Calculated properties

a mean-field microkinetic model on optB88-vdW//rev-vdW-DF2 (worse than guessing on published processes) gives two-step thermal ALD of Ru on Ru(0001) with a Ru(ethylbenzene)(1,3-CHD) half-cycle followed by the CH3CH(CH3)OH half-cycle (doses: 10 Pa for 2 s then 100 Pa for 10 s, with 5 s purges, PhEt: ethylbenzene, chd: 1,3-cyclohexadiene) (remark: this model missed its lab check; the model has no sink for the precursor's carbon, so any that stays limits growth; no growth of Ru, with solid C favoured; that may be false, as this functional puts deposition too far uphill; not yet steady) a net Ru growth per cycle (400 °C) of 0.052 atoms/nm².